Calculated properties

Within r2SCAN+rVV10//rev-vdW-DF2, the reaction Al(CH3)2Cl* → Al(CH3)2* + Cl* on Al-terminated θ-CuAl2(001) precovered with 2.2 acac per nm² (1.83 nm² cell, acac: acetylacetonate) (remark: the same calculation in rev-vdW-DF2 missed its lab check on clean surfaces' barriers; the layer has a lower arrangement that the search missed; the saddle has no imaginary mode on a rigid slab; the surface itself rearranges; any barrier to entering the layer is left out) is found to have a transition-state energy referenced to the vapor-phase reactant of -0.78 eV. Si-O bond breaking by HF(aq) in a cluster model of HSQ (SiH(OH)₂-OSiH₃) (associative attack at 1 molar etchant, with 3 more water molecules included explicitly) was studied in PBE0-D3(BJ)/SMD//B3LYP-D4 (remark: this method missed its lab check), where its Gibbs free energy of activation ΔG‡ at 25 °C for the greatest climb from the reactants or any previously reached minimum equals 55.6 kJ/mol and its log10 of the Eyring rate constant per bond (s⁻¹) at 25 °C and 1 M etchant equals 3.1. an m-ZrO₂ (111) slab in vacuum (P21/c, 5 cation layers) (double-sided HF adsorption, 4 per side per 49 Å² cell) was studied in r2SCAN on r2SCAN+rVV10 geometries (remark: not checked against measurements; sensitive to the arrangement of H), where its absolute vacuum-level difference between the two surfaces equals 0.00 eV. An O atom (bonded to 1 In, 1 Ga and 1 Zn; 2.26 Å from the defect) at interstitial H (charge -1; as H on metal; nearest metals Ga at 1.6 Å, Ga at 1.8 Å, Ga at 2.6 Å, Zn at 2.7 Å and Zn at 3.4 Å) in underdense amorphous InGaZnO₄ of density 5.24 g/cm³ was studied in r2SCAN (remark: such values missed their lab check; a learned potential made the glass; usually not the lowest form at this charge), where its NQCC C_Q for ¹⁷O equals 5.00 MHz and its EFG asymmetry parameter η equals 0.53. an isolated system of one neutral krypton atom and one neutral lanthanum atom (lowest electronic state found, relative to the separated-atom limit) was studied in scalar-relativistic CCSD(T) (remark: not checked against measurements), where its interaction energy at a separation of 3 Å equals 0.278 eV, its interaction energy at a separation of 3.25 Å equals 0.142 eV and its interaction energy at a separation of 3.5 Å equals 0.087 eV. Vacancy-assisted Co migration in ditantalum nitride (Ta₂N) in P3̄1m (substitutional on the Ta site, paired with a Ta vacancy, chemical potentials limited by the elemental phases or spontaneous vacancy formation, competing compounds neglected) was studied in optB86b-vdW on r2SCAN geometries (remark: the same calculation in r2SCAN missed its lab check; a lower path may be missing; diffusion in real samples may be far faster), where its Q with thermal equilibrium vacancies (Ta-rich limit) equals 5.29 eV and its Q with thermal equilibrium vacancies (N-rich limit) equals 3.74 eV. Within PBEsol, Al lattice sites left vacant at random in ruthenium aluminide (RuAl) in Pm3̄m (2.8 defects per 100 lattice sites, i.e. 6% of the Al sublattice) is found to have a typical nearest-neighbour Al–Al separation of 2.92 Å, a typical nearest-neighbor distance from Al to Ru of 2.55 Å and a typical nearest-neighbour Ru–Ru separation of 2.94 Å. TiCl4 adsorbed on bare In0.5Ga0.5As(110) (coverage 0.69 per nm², intact) was studied in RPA+rSE@PBEsol//r2SCAN+rVV10 (remark: not checked against measurements; the alloy is an ordered stand-in), where its energy of adsorption, negative when adsorption is favorable equals -1.49 eV. A complex of a Si vacancy and an O vacancy in alpha-quartz silicon dioxide (overall spin moment 0 μB when the defect charge is +2, 1 μB when it is +1, metastable arrangement when it is +2) was studied in HISS (remark: a lower electronic state was found; it has rearranged away from the named sites; one charge is never the lowest (negative U); an unsure charge correction; one vibration describes it poorly; from an extrapolated curve; such values missed their lab check), where its mean number of phonons emitted (Huang–Rhys factor) on relaxing in charge state +2 from the charge +1 geometry equals 97. gaseous Mn(iPrCp)2 was studied in PBE0-D3(BJ) (remark: a ground state's spin is unsure), where its molecular dipole moment equals 0.79 D, its HOMO level equals -5.18 eV, its computed HOMO–LUMO gap equals 4.13 eV, its zero-point correction equals 888.4 kJ/mol, its S°(298 K) equals 544 J/(mol K) and its harmonic frequency of the strongest IR band equals 3044 cm^-1. complex of one oxygen vacancy and 2 hydrogen atoms near the a-Al₂O₃/a-In₃GaZn₂O₈ interface (d_int = 2.6 Å (in a-In₃GaZn₂O₈, from interface #1)) was studied in HISS (remark: one site in one model; the passivant doesn't stay bonded at the defect; includes a wider rearrangement of the stack; not checked against measurements), where its total detachment energy of 2 H to free atoms, Fermi level at the conduction band edge of amorphous In₃GaZn₂O₈ equals 4.71 eV. Within r2SCAN+rVV10, the reaction AlEt3 → AlEt2* + Et* (AlEt3 = triethylaluminium) at a full inhibitor layer of aniline (bound by aniline → C6H6N* + ½ H2; 2.0 per nm²) on W (110), bare (1.48 nm² supercell) is found to have a QTAIM charge of the reacting W atom at the transition state of 0.15 e, a QTAIM charge of the reacting Al atom at the transition state of 2.38 e and a QTAIM charge of the reacting C atom at the transition state of -0.69 e.